gaseous B(iPr)3, name: triisopropylborane by ωB97M-V//ωB97X-D3(BJ) -> C 2p AO contribution to the ionized MO (vertical ionization) 59 %, H 1s AO contribution to the ionized MO (vertical ionization) 20 %, B 2p AO contribution to the ionized MO (vertical ionization) 17 %, RMS radius of the orbital vacated by vertical ionization 2.1 angstrom
gaseous ZrCl3(hfac), name: trichloro(hexafluoroacetylacetonato)zirconium by ωB97M-V//ωB97X-D3(BJ) -> C 2p AO contribution to the ionized MO (vertical ionization) 54 %, O 2p AO contribution to the ionized MO (vertical ionization) 34 %, Cl 3p AO contribution to the ionized MO (vertical ionization) 7 %, RMS radius of the orbital vacated by vertical ionization 1.9 angstrom